First-principles data

## freestanding (011)-oriented ZrO2 thin film 6 cation layers thick, cut from the ferroelectric orthorhombic Pca2_1 phase, P ∥ c, 3 H2O(ads) per face and 1 H⁺ transferred (+ face → − face) per 38 Å² cell
r2SCAN on r2SCAN+rVV10 geometries results
remark: not checked against measurements; rough, as the bare film leaves this phase
ΔE per cell for H2O uptake by the bare film (ΔE < 0 is favorable): -6.521 eV

## freestanding (001)-oriented HfO2 thin film 6 cation layers thick, cut from the ferroelectric orthorhombic Pca2_1 phase, polar axis c, each side gains 2 H2O for every 26 Å² cell, face names follow the film's polarization when cut
r2SCAN+rVV10 results
remark: this method missed its lab check; the film left that phase as it relaxed, and what it became depends on the search; rough, as the bare film leaves this phase
integral adsorption energy per H2O, starting from the uncovered film (negative for exothermic uptake): -1.609 eV